First-principles data

1. MgAgZn (#74): r2SCAN meta-GGA CIELAB lightness 88, color coordinate a* 3, b* value 2, C* 3
2. Zr2RhGa (P21/m): r2SCAN meta-GGA electronic DOS at the Fermi energy 0.83 per eV per atom